Calculations on Cu2 Ge1 Hg1 S3 Se1 (space group Cm) with r2SCAN (remark: doubtful: the gap is so narrow that the bands may be inverted) yield an electron effective mass of 0.06 m0.
With PBEsol, we obtain for Al5 As1 N2 P2 (space group R3m) a bulk modulus B_0 of 100 GPa.